* Li$_{6}$HgSi$_{3}$Te$_{2}$S$_{8}$ (space group No. 5): DFT-HSE06 computed minimum vertical gap between the valence and conduction bands 3.37 eV, computed band gap in the presence of spin-orbit coupling 3.11 eV
* tsumoite (BiTe): r²SCAN+rVV10 bulk modulus B 32 GPa
* SiSe$_{2}$ (space group No. 14): DFT-r2SCAN high-frequency dielectric constant ε$_{∞}$ (r2SCAN) 5.17
* Ba$_{2}$(PO$_{4}$)I (space group No. 14), (100) face: band alignment in G0W0 (on r²SCAN's bands) IP (G0W0, most stable surface) 9.11 eV, E$_{vac}$ − E$_{CBM}$ (G0W0, most stable face) 2.25 eV
* LiBiIn4Al4F30 (space group P-1): r²SCAN+rVV10 shear modulus 37 GPa, Young's modulus of elasticity 83 GPa
* BaYGaTaN$_{3}$ (space group No. 11): DFT-PBEsol formation energy per atom -1.24 eV per atom
* TlNb$_{3}$O$_{8}$ (space group No. 63): DFT-r2SCAN net magnetization 0.00 μB/atom
* K$_{2}$NiP$_{2}$ (space group No. 63): DFT-r2SCAN formation energy per atom -0.58 eV per atom
* ZnV$_{2}$O$_{6}$ (space group No. 68): r²SCAN+rVV10 net magnetization 0.00 μB/atom
* RbNaCu$_{2}$O$_{4}$ (space group No. 62): DFT-r2SCAN net magnetization 0.00 μB/atom
* Sb$_{14}$Te$_{3}$ (space group No. 164): r²SCAN+D4 formation energy per atom 0.01 eV per atom
* TaVO$_{5}$ (space group No. 62), (100) face: r²SCAN+rVV10 E$_{surf}$ 0.63 J m⁻²
* Ag6Ta5TeF36 (space group Pm): DFT-r2SCAN mass per unit volume 5.57 g/cm³, E$_{hull}$ (compound itself excluded from the hull) 13 meV/atom, E$_{coh}$ 4.65 eV per atom
* KSr$_{5}$Mn$_{6}$O$_{18}$ (space group No. 193): DFT-r2SCAN computed bandgap energy 0.00 eV
* CsGaPo$_{2}$ (space group No. 15): DFT-r2SCAN shear modulus 6 GPa, Young's modulus of elasticity 17 GPa
* Mn$_{2}$Pd$_{5}$I (space group No. 115): DFT-r2SCAN bulk modulus B 39 GPa
* In$_{6}$W$_{4}$Se$_{17}$ (space group No. 143), (0001) face: r²SCAN+rVV10 E$_{surf}$ 0.14 J m⁻²
* RuRh$_{7}$As$_{4}$ (space group No. 215): DFT-r2SCAN bulk modulus B 212 GPa
* Bi2Sb2F15 (space group P1): DFT-HSE06 formation energy per atom -2.40 eV per atom
* In$_{2}$SeS$_{2}$ (space group No. 8): DFT-HSE06 computed minimum vertical gap between the valence and conduction bands 1.09 eV, computed band gap in the presence of spin-orbit coupling 0.80 eV
* TaMo$_{7}$N$_{12}$ (space group No. 8), interstitial hydrogen: DFT-r2SCAN (remark: in a cell of 20 atoms) binding energy (BE) of one additional H atom 0.90 eV, volume change on inserting one H atom 1.7 Å^3
* CsLi2Au4 (space group P4/mmm): DFT-PBEsol bulk modulus B 53 GPa
* K$_{3}$Ba(CN$_{2}$)(OCN)$_{3}$ (space group No. 1), (001) face: DFT-r2SCAN E$_{surf}$ 0.34 J m⁻²
* GaAlSb2 (space group P-4m2): an optimally tuned hybrid (PBE-based) tuned fraction of short-range exact exchange 27.0 %, WF spread Ω for the orbital used to tune the hybrid 3.84 Å²